Calculated properties

According to r²SCAN+SOC, AlFeGe (No. 107) has a density of states within about 0.2 eV of the Fermi level of 0.186 states/eV per atom, a largest spin moment on one atom of 1.296 μB and a largest orbital moment on one atom, in size of 0.022 μB.
According to rev-vdW-DF2, 2H-TaSe2 (P63/mmc) (+2.4% uniaxial strain along [1-100], other dimensions held) has a density of states within about 0.2 eV of the Fermi level of 0.835 states/eV per atom.